Computed values

crystal & system & theory & remark & mean energy of the majority-spin Tl s level in the conduction band (above the valence band edge) [eV] & bottom of the majority-spin Tl s level in the conduction band (above the valence band edge) [eV] & top of the majority-spin Tl s level in the conduction band (above the valence band edge) [eV] & filling of the majority-spin Tl s level in the conduction band [%] & share on Tl of the majority-spin Tl s level in the conduction band [%] \\
\hline
crystalline InGaZnO$_{4}$ (R3m) at a substitutional Tl doping level of 3.1×10²¹/cm³ (Zn-site fraction 25%) & crystal with Ga and Zn in separate layers, periodic array of neutral dopants, at the undoped r2SCAN lattice, no spin-orbit coupling & TASK on r2SCAN geometries & not checked against measurements; its carriers are neither clearly free nor bound & 2.96 & 2.23 & 3.24 & 72 & 38 \\